DFT results

Ag1 C1 Ir1 La2 [P4/mmm, No. 123] by r²SCAN => volume 22 Å³/atom
Li1 Mn1 S4 Sn1 [Imma, No. 74] by r²SCAN => Neel temperature 139 K, mean field temperature 186 K, Curie Weiss temperature 5.9 K, magnon bandwidth 36 meV, fastest magnon speed 10 km/s, slowest magnon speed 6.8 km/s
Ba2 H5 Rh1 [I4mm, No. 107] by r²SCAN => hole mass (in the ab plane) 1.7 m_e, hole mass (along c) 7.6 m_e
YAg8In3 [P3m1] by r²SCAN => states at the Fermi level 0.22 per eV per atom
Cs<sub>2</sub>C<sub>3</sub>HO<sub>3</sub>N<sub>3</sub>·2H<sub>2</sub>O [Imm2, No. 44] by r²SCAN => electron mass (along c) 0.87 m_e, electron mass (along a) 2.2 m_e
V6NiIr [Pm-3] by r²SCAN => mean Bader basin volume (V) 10.9 Å³, mean Bader basin volume (Ni) 16.1 Å³, mean Bader basin volume (Ir) 22.3 Å³
Al4 Eu1 S7 [Pmn2<sub>1</sub>, No. 31] by HSE => calculated least direct gap 3.37 eV
NiIr2 [Immm] by r²SCAN => bulk modulus 330 GPa
Mn2 Nb4 Si5 [Ibam, No. 72] by r²SCAN => field gradient Vzz (Mn) -5.21 ×10²¹ V/m², field gradient's asymmetry (Mn) 0.71, quadrupole coupling size (Mn) 41.6 MHz, highest NQR line (Mn) 11.5 MHz
Hf4 O1 [Fdd2, No. 43] by r²SCAN => states at Fermi level with spin-orbit coupling 0.43 per eV per atom, cohesive energy with spin-orbit coupling 6.56 eV/atom
Zr3Ru4Sn [R-3m] by r²SCAN => calculated least direct gap with spin-orbit coupling 0.09 eV
Ti3Ta2Al3 [Immm] by r²SCAN => mean Bader basin volume (Ti) 12.6 Å³, mean Bader basin volume (Ta) 20.7 Å³, mean Bader basin volume (Al) 18.0 Å³
B1 Ni2 Rh1 Sc1 [P4/mmm, No. 123] by r²SCAN => unscreened plasma energy of free electrons 3.61 eV, least unscreened plasma energy over polarisations 3.53 eV, lowest plasmon 15.20 eV, sunlight absorbed by an opaque piece 47 %, daylight through a 10 nm film 23 %, width of hyperbolic range 0.00 eV
Cr2 Mn3 O24 P6 Sb1 [P1, No. 1] by r2SCAN+U => nearest neighbours (P–O) 1.48 Å, nearest neighbours (Mn–O) 1.90 Å, nearest neighbours (Sb–O) 1.92 Å, nearest neighbours (Cr–O) 1.97 Å
Ba8 Ca2 Sr1 [C2/m, No. 12] by r²SCAN => magnetisation 0.003 T, spin polarisation at Fermi level -6 %
C<sub>10</sub>H<sub>16</sub>Cl<sub>6</sub> [C2/c, No. 15] by r2SCAN+rVV10 => elastic constant (C46) 1.9 GPa